First-principles data

Task: estimate the DFT (r2SCAN) result for BaSi (Cmcm).
Answer: magnetic moment 0.0 μB per atom

Task: estimate the HSE06+D3 result for Cd(NO3)(OH)·H2O (Pbca).
Answer: magnetic moment 0.0 μB per atom

Q: What does r2SCAN+rVV10 give for MgZnTi2O6 (No. 146)?
A: The magnetic moment is 0.0 μB per atom.

Q: What does r2SCAN+rVV10 give for AlGeSb (No. 164)?
A: The magnetic moment is 0.0 μB per atom.

Q: What does r2SCAN+rVV10 give for YCu3Te3 (R-3)?
A: The magnetic moment is 0.0 μB per atom.

Task: estimate the DFT (r2SCAN) result for V3Si2O8 (No. 64).
Answer: magnetic moment 0.0 μB per atom

Q: What does r2SCAN+rVV10 give for Y6PdTe2 (No. 62) (remark: the magnetic order is undecided)?
A: The magnetic moment is 0.0 μB per atom.

Task: estimate the r2SCAN+rVV10 result for HgC2NH8Br3 (P21/m).
Answer: magnetic moment 0.0 μB per atom

Q: What does r2SCAN+rVV10 give for SrInP (No. 129)?
A: The magnetic moment is 0.0 μB per atom.

Q: What does hybrid DFT (HSE06) give for Ga4C3 (No. 166)?
A: The magnetic moment is 0.0 μB per atom.

Task: estimate the r2SCAN+U+rVV10 result for Ni5O6 (No. 12) (remark: the magnetic order is undecided).
Answer: magnetic moment 0.2 μB per atom

Q: What does DFT (r2SCAN) give for dititanium carbide (Ti2C) (No. 141)?
A: The magnetic moment is 0.0 μB per atom.

Task: estimate the DFT (r2SCAN) result for MgCd4Te5 (No. 119).
Answer: magnetic moment 0.0 μB per atom

Q: What does DFT (r2SCAN) give for YNi2Si2 (No. 139)?
A: The magnetic moment is 0.0 μB per atom.

Q: What does optB86b-vdW give for strontium selenite (SrSeO3) (No. 11)?
A: The magnetic moment is 0.0 μB per atom.

Q: What does DFT (r2SCAN) give for Ge7Si (No. 215)?
A: The magnetic moment is 0.0 μB per atom.

Task: estimate the r2SCAN+rVV10 result for YIrSi (No. 62).
Answer: magnetic moment 0.0 μB per atom

Q: What does hybrid DFT (HSE06) give for Li2Zn2Mo2O9 (No. 165)?
A: The magnetic moment is 0.0 μB per atom.

Task: estimate the r2SCAN+rVV10 result for xenon fluoride nitrate (XeNO3F) (No. 14).
Answer: magnetic moment 0.0 μB per atom

Task: estimate the r2SCAN+rVV10 result for CaZn7O8 (No. 156).
Answer: magnetic moment 0.0 μB per atom

Task: estimate the DFT (PBEsol) result for MgRu2Sb (Fm-3m).
Answer: magnetic moment 0.0 μB per atom

Task: estimate the r2SCAN+rVV10 result for Cs2AgNbSe4 (Fddd).
Answer: magnetic moment 0.0 μB per atom

Q: What does r2SCAN+rVV10 give for Sc3SbS (No. 62) (remark: the magnetic order is undecided)?
A: The magnetic moment is 0.1 μB per atom.

Task: estimate the DFT (r2SCAN) result for CuV5O12 (No. 12).
Answer: magnetic moment 0.1 μB per atom